Formula & Space group & System & Functional & Result \\
\hline
orthorhombic titanium molybdenum silicide (Ti₃MoSi₄) & #47 & (010) plane strained biaxially by -2.25%, remaining dimensions unchanged & r²SCAN & calculated electronic band gap 0.00 eV \\
La2BiTiO6 & Fm-3m & - & LDA & DOS within ~0.2 eV of E_F 0.743 states/eV per atom \\
monoclinic Ca₂SnTeO₆ & #12 & (001) in-plane biaxial strain of +0.5% & GGA-PBE & mean atomic volume 13.9 Å^3/atom \\
monoclinic niobium molybdenum selenide (NbMoSe₄) & #8 & under uniaxial strain of -1.5% in the [100] direction & GFN1-xTB (tight binding) & calculated electronic band gap 0.00 eV \\